We ran WC on monoclinic KBiZr2O6 in C2/m and found that its electron effective mass is 1.30 m_0.
When monoclinic ordered MoSe0.25Te1.75 in Pm (biaxially strained by +3% in the (001) plane, cell otherwise fixed) is calculated with rev-vdW-DF2, the electron effective mass is 0.75 m_0.
We ran PBE+D3(BJ) on tetragonal KLaSn2O6 in P4/mmm ([001] axis strained uniaxially by -1%) and found that its electron effective mass is 0.22 m_0.
We ran DFT-LDA on trigonal Sn3S5Se in P3m1 ((0001) biaxial strain, ε = -0.75%) and found that its electron effective mass is 0.31 m_0.
We ran vdW-DF2 on monoclinic W2Mo2S7Se in Pm ((001) biaxial strain, ε = -0.8%) (remark: doubtful) and found that its electron effective mass is 0.75 m_0.
When orthorhombic SrPbTi2O6 in Imm2 (with the lattice vectors of BaSrTi2O6) is calculated with GGA-PBE, the electron effective mass is 0.75 m_0.
When Cd2HgS3 in P3m1 (+2% biaxial strain in the (0001) plane) is calculated with GGA-PBE (remark: doubtful: the gap is so narrow that the bands may be inverted), the electron effective mass is 0.05 m_0.
When tetragonal Zn3SeTe2 in I-4m2 ([001] axis strained uniaxially by -1.2%) is calculated with mBJ, the electron effective mass is 0.18 m_0.
When tetragonal ordered W0.5Mo0.5O3 in P4cc ((001) biaxial strain, ε = +0.5%) is calculated with GGA-PBE (remark: doubtful: the result may have an error that comes from the set-up or the analysis), the electron effective mass is 0.23 m_0.
We ran PBE+D3(BJ) on rhombohedral BiSb3SeTe5 in R3m ([001] axis strained uniaxially by +1.5%) (remark: doubtful: the gap is so narrow that the bands may be inverted) and found that its electron effective mass is 0.22 m_0.
We ran revPBE on rhombohedral MgZnGe2O6 in R3 and found that its electron effective mass is 0.27 m_0.
We ran DFT-LDA on HfPtSn in F-43m (on the lattice of TiPtSn) and found that its electron effective mass is 0.75 m_0.
Experimentally, unstrained SiC (phase not stated) has an electron mass of 0.6 m_e (mean value). When 10H-SiC in P3m1 (+3.6% uniaxial strain along [1-100]) is calculated with TPSS, the electron effective mass is 0.48 m_0.
When orthorhombic Mg2Cd3S4Se in Imm2 is calculated with GGA-PBEsol, the electron effective mass is 0.29 m_0.
We ran PBE+D3(BJ) on Ga5Al3Se8 in P3m1 (+3% biaxial strain in the (0001) plane) and found that its electron effective mass is 0.11 m_0.
As measured, BaTiO3 (P4mm) has an electron mass of 6.5 m_e. When cubic barium titanate is calculated with GGA-PBE, the electron effective mass is 0.59 m_0.